r²SCAN+rVV10 gives the (010) face of orthorhombic Sc5As4Te (Immm, #71) an electron work function of 3.83 eV.

r²SCAN+rVV10 predicts that the (20-23) surface of hcp Hf (P63/mmc) has an electron work function of 3.85 eV. Experiment gives Hf (hcp, P63/mmc) a work function of 3.9 eV (photoemission).

r²SCAN gives the (041) face of orthorhombic Pd5Zn2As (Pbam, #55) an electron work function of 4.81 eV.

r²SCAN gives the (110) face of inverse spinel FeGa2O4 (Imma, #74) an electron work function of 4.54 eV.

r²SCAN gives the (0001) face of hexagonal Zr4AlN2 (P63/mmc, #194) an electron work function of 4.27 eV.

r²SCAN predicts that the (100) face of tetragonal Nb4ZnSi (P4/mcc, #124) has an electron work function of 4.05 eV.

LDA predicts that the (114) face of tetragonal ScRh4In3 (I4/mmm, #139) has an electron work function of 4.73 eV.

RPBE predicts that the (210) face of orthorhombic AuIn (Pnma, #62) has an electron work function of 4.21 eV.

GGA-PBEsol predicts that the (010) face of monoclinic Ba3Zn2Ga (C2/c, #15) has an electron work function of 1.98 eV.

GGA-PBEsol predicts that the (023) face of triclinic Ti4Nb3Mo2 (P-1, #2) has an electron work function of 4.58 eV.

r²SCAN+rVV10 gives the (110) surface of NiAlGe (F-43m) (no spin) an electron work function of 4.79 eV.

r²SCAN predicts that the (013) surface of ZrMoMn (Imma) has an electron work function of 4.07 eV.